Calculated properties

## Yb-doped, O-deficient tetragonal Hf$_{0.5}$Zr$_{0.5}$O$_2$ (P42/nmc) with Yb on 12.5% of cation sites and compensating vacancies on 3.12% of O sites, stress-free, one quasi-random Hf14Zr14Yb4O62 cell
DFT-LDA results
remark: not checked against measurements
shortest edge of the pseudocubic cell: 5.050 Å
middle edge of the pseudocubic cell: 5.051 Å
longest edge of the pseudocubic cell: 5.069 Å

## tetragonal (P42/nmc) ZrO2 with Al on 3.12% of the cation sites, Y on 3.12% of the cation sites and compensating vacancies on 1.56% of the O sites, stress-free, one quasi-random Zr30AlYO63 cell
HSE06 hybrid DFT results
remark: not checked against measurements
shortest edge of the pseudocubic cell: 5.078 Å
middle edge of the pseudocubic cell: 5.078 Å
longest edge of the pseudocubic cell: 5.193 Å